Simulation summary

Q: What does transition-state theory on RPBE//r2SCAN+rVV10 give for the reaction Mg-O-H* + ZnEt2 → Mg-O-ZnEt* + C2H6 (next cycle's ligand exchange; following O-H* + MgCp2 → O-Mg(C5H5)* + CpH and then O-Mg(C5H5)* + H2O → O-Mg(OH)* + CpH; the grafted Mg is bonded to two O and one OH of the surface) on α-cristobalite SiO2(101) with 4.9 single silanols per nm² (1.63 nm² cell) (remark: r2SCAN+rVV10 missed its lab check on barriers; other bonds change too; the starting surface has a lower form)?
A: The log10 of the rate of crossing the barrier in s⁻¹ (from the gas at 1 Torr, per free site, 400 °C) is -2.8.